Simulation summary

At the PET-MAD-S 1.6 (machine-learned potential) level, a neutral P_Sb center (next to 4 Ga) in Ga₅AlP₂Sb₄ (P1, No. 1) (24-atom cell, from the pure elements) shows a formation energy of -0.28 eV.

According to r2SCAN+rVV10, a neutral Zr_Fe center in ZrTi₃Fe₄ (P4/mmm, No. 123) (32-atom cell, from the pure elements) has a formation energy of 2.96 eV.